Computed values

- one In atom on free-standing monolayer 1H-MoS2 with a vacancy of one Mo and three of its S neighbours (cut from the upper face), where it lands from above: r²SCAN+rVV10 shortest In-S distance 3.12 Å
- Ir(CH2CHCH2)(CO)3* → Ir(CH2CCH2)(CO)3* + H* on Ir(111) precovered with 3.1 CH2CHCH2/nm², 1.61 nm² cell: harmonic transition-state theory on optB88-vdW//rev-vdW-DF2 (remark: the same calculation in rev-vdW-DF2 missed its lab check on clean surfaces' barriers; the barrier may be far too high, as the path may not begin at the reactant's lowest pose; may be too fast, as any rise to the separated fragments isn't counted) log10 γ (reaction probability per gas-phase collision with the surface, no blocking by the layer, 300 °C) 0.0
- dititanium nitride [P42/mnm, No. 136], interstitial Ar (Ar_{i}) diffusion, in the fastest direction, along [001]: r²SCAN + harmonic transition-state theory (remark: not checked against measurements; one saddle of the network is mostly a move of host atoms, with an assumed prefactor; in at least one functional the barrier is too small to resolve; rough, as the barrier is comparable to kT) log₁₀[D(100 °C)/(m² s⁻¹)] -7.6, log₁₀[D(400 °C)/(m² s⁻¹)] -7.5, log₁₀[D(800 °C)/(m² s⁻¹)] -7.5, activation energy for diffusion from the Arrhenius slope at 400 °C 0.02 eV, log₁₀[D₀/(m² s⁻¹)] at 400 °C -7.4
- aluminum nitride, Sc_{Al}-Zr_{Al} pair, charge -1, spin 1, about Cs symmetry, nucleus: Sc with 4 N at 2.07 to 2.13 Å, part of the defect, 2.79 Å from the atom with the most spin: PBEsol on HSE06 geometries (remark: not checked against measurements) ⁴⁵Sc quadrupolar coupling constant CQ -13.6 MHz
- gas-phase AsH2[N(Si(CH3)3)2] → AsH2 + N(Si(CH3)3)2, hmds: bis(trimethylsilyl)amido: B2GP-PLYP-D3(BJ)//ωB97X-D3(BJ) (remark: not checked against measurements) bond strength (BDE, 0 K) 3.00 eV
- diamond (carbon), point defect Se_{C}, net spin 0 μB at charge 0 and 1 μB at charge -1, in a metastable form at charge 0: DD-r²SCAN (remark: such values missed their lab check) vertical transition energy for radiative electron capture, initial charge state 0 0.06 eV, Franck-Condon photoionization energy for electron release from charge -1 0.54 eV, vertical emission energy for radiative capture of a hole by the defect in charge state -1 5.05 eV, vertical optical ionization energy, hole to the valence band, initial charge state 0 5.53 eV
- the reaction AlH(CH3)2* → AlH(CH3)* + CH3* on Al/Ni-terminated NiAl(110) precovered with 22.4 Ni per nm², 0.94 nm² cell: r²SCAN+rVV10//rev-vdW-DF2 (remark: the same calculation in rev-vdW-DF2 missed its lab check on clean surfaces' barriers; may include the slab's own magnetism; an adsorbed state may be short-lived; the surface itself rearranges; the program warned about an electronic state; the layer rearranges into a lower form than its reference) reverse activation barrier from the separately adsorbed products 0.52 eV
- β-Si3N4(0001) functionalized with NH2 at 6.0/nm² and NH at 6.0/nm², band of the N-C stretch of CH3 bonded to N (mixed with the C-C stretch of CH3 bonded to C; the lower in wavenumber of 2 such; one mode per cell) at the reacting site before the step N-Hf(NH2)(NEtMe)2* + NH3 → N-Hf(NH2)2(NEtMe)* + HNEtMe (earlier: Hf(NEtMe)4 binds at N-H and loses NEtMe as HNEtMe, then NH3 replaces the grafted group's NEtMe with NH2, releasing HNEtMe), 1.5 nm² cell: rev-vdW-DF2 (remark: not checked against measurements) infrared band strength per cell for out-of-plane polarisation 4.1 km/mol
- solid Ga(hfac)(Me)2, molecular crystal, space group I41/a, 8 formula units per primitive cell, hypothetical packing copied from the In analogue, an ordered model of a disordered crystal: rev-vdW-DF2 (remark: this method missed its lab check on differences between like compounds; this functional's sublimation energies depend on the pseudopotentials) Δ_subH at 298 K 65.4 kJ mol⁻¹
- the transition state for diffusion of O into the stepped Ru(10-15) surface, the most weakly bound atom of an adsorbed layer of 4.9 O atoms/nm² (5 per cell), with the others left on the surface, between its most stable site on the surface and that up to 2.15 Å deep: rev-vdW-DF2 smaller of the two oxygen normal-mode frequencies transverse to the reaction path with the host immobilized 486 cm-1, O local vibrational mode (LVM) frequency, higher of two normal to the migration path, host frozen 614 cm-1
- Mn substituting for Ru at the Σ7 (321)[-111] symmetric tilt grain boundary in CsCl-type RuAl, one solute atom per 1.00 nm²: r2SCAN meta-GGA (remark: not checked against measurements; the host has moments that may be an artifact) Rice-Wang strengthening energy per solute atom (positive = strengthening, negative = embrittling), solute in its most stable site on either fracture surface -0.59 eV, change in work of separation per unit area (solute at its most stable site on either fracture surface) -0.09 J/m2, surface binding energy of the solute with respect to a substitutional site in bulk RuAl, most stable site on either fracture surface, negative for binding -0.77 eV
- hydroxylated monoclinic HfO2(001) surface (7.6 bridging OH/nm²), surface Hf atom (bonded to 6 O; 1.5 Å below the adsorbate-free surface's top heavy atom) beside the adsorbed product of the step O-H* + (O)2HfCl2* → (O)3HfCl* + HCl (earlier: HfCl4 binds at O-H and loses Cl as HCl, then the grafted group loses Cl as HCl to another O-H), coverage 0.95 per nm²: PBEsol ΔSCF on r²SCAN+rVV10 geometries (remark: its lab check passed, but had no case like this; the product may have lower forms; less sure for a transition metal in a compound) Hf 4f7/2 binding energy shift relative to the substrate peak -0.22 eV
- gas-phase ligand exchange Zr(N(CH3)2)4 + Zn(C2H5)2 → Zr(N(CH3)2)3(C2H5) + Zn(N(CH3)2)(C2H5): PW6B95-D3(BJ)//ωB97X-D3(BJ) (remark: not checked against measurements) enthalpy of reaction at 298 K 69.6 kJ mol⁻¹
- near-interface C dangling bond (top-layer C_Si, three C–C back bonds) in model 4 of polar-face 4H-SiC/SiO2, 0.9 Å into the 4H-SiC from interface 1, the Si face, (0001), of 4H-SiC against SiO2, total charge 0, reaction: C-Cl + H2O → C-OH + HCl: HSE06 hybrid DFT (remark: one path at one site in one model; the bonds that change differ from those named; not checked against measurements) E(initial) w.r.t. isolated passivated site (q = 0) + gas-phase H2O 0.44 eV, transition-state energy relative to the isolated neutral passivated site and gas-phase H2O 2.96 eV, energy of the final state with respect to the neutral passivated site alone and a free H2O molecule 0.76 eV
- magnesium oxide, B_{Mg}-F_{O} pair, charge +2: r2SCAN meta-GGA (remark: such values missed their lab check) O 1s binding-energy shift from the defect-free crystal in the initial-state approximation (average of 2 atoms 1.8 Å from the defect center) 2.62 eV, initial-state O 1s BE shift vs. pristine bulk (one atom, 2.6 Å from defect center) 2.53 eV, O 1s binding-energy shift from the defect-free crystal in the initial-state approximation (average of 2 atoms 3.8 Å from the defect center) 0.71 eV, initial-state O 1s BE shift vs. pristine bulk (one atom, 3.9 Å from defect center) 0.86 eV
- bilayer of WSiGeN4 (N-Ge-N-W-N-Si-N from the bottom) on WSi2N4 sliding from AbBcBbA BaAcAaB to AbBcBbA CbBaBbC stacking, sites lettered from the bottom, anions in capitals, strained to a common lattice: rev-vdW-DF2 (remark: not checked against measurements) lattice constant a 2.933 Å, change in electrostatic potential difference across the slab (vacuum above minus vacuum below) -86.4 mV, out-of-plane 2D switchable polarisation (magnitude of ΔPz/2) 0.383 pC/m, peak interlayer shear stress (out of AbBcBbA BaAcAaB stacking) 1021 MPa